Within r²SCAN+rVV10, the reaction GeCl4(g) → GeCl3* + Cl* (dissociative adsorption; GeCl3 goes to the Ge atom and Cl to the Sn atom) at the two atoms of one dimer (bare Ge and bare Sn) on hydrogen-passivated (2×1) reconstruction of the germanium (001) surface, outside the reaction site (2.56 nm² cell) (remark: the saddle covers only part of the step) is found to have a Ge-Ge distance at the transition state (a bond that the reaction forms) of 4.04 Å, a Cl-Sn distance at the transition state (a bond that the reaction forms) of 2.92 Å, a Ge-Cl distance at the transition state (a bond that the reaction breaks) of 2.26 Å and a lower bound on the transition state's imaginary frequency of 126 cm-1.

Within r²SCAN on r²SCAN+rVV10 geometries, a vacuum-separated Hf0.5Zr0.5O2 (101) slab containing 4 cation planes and constructed from the non-centrosymmetric orthorhombic structure (space group Pca2_1) (polar axis c, Hf and Zr in alternate planes, with 3 H2O taken up on each face and 1 × (H⁺ taken off on the positive face and H⁺ added on the negative face) per 37 Å² cell) (remark: not checked against measurements; the bare film is only metastable) is found to have an energy change from the bare film (per cell, taking up H2O, negative if favorable) of -9.129 eV.

Within r²SCAN, an In atom (bonded to 5 O; 3.82 Å from the defect) at an O vacancy (charge 0; the missing O was bonded to 4 In; nearest metals In at 1.7 Å, In at 2.2 Å, In at 2.4 Å, In at 2.8 Å and In at 3.3 Å) in amorphous InGaO_x (In/Ga = 3/1) (remark: not checked against measurements; a learned potential made the glass; it may ionize in a larger cell; with the core hole its sign may differ) is found to have an initial-state In 1s binding-energy shift (relative to its element's mean in the defect-free film) of 0.08 eV and an initial-state In 1s binding-energy shift (relative to the same atom without the defect) of -0.03 eV.

Re on Ca's site in CaF2 (Fm-3m) was studied in DD-RSH-CAM, where its zero phonon line (hole capture at charge +1) equals 7.32 eV, its relaxation energy (hole capture at charge +1) equals 1.79 eV, its mean phonon energy (hole capture at charge +1) equals 58 meV, its lower bound on the Huang Rhys factor (hole capture at charge +1) equals 30.7, its classical barrier to nonradiative capture (hole capture at charge +1) equals 4.26 eV and its emission peak if radiative (hole capture at charge +1) equals 5.53 eV.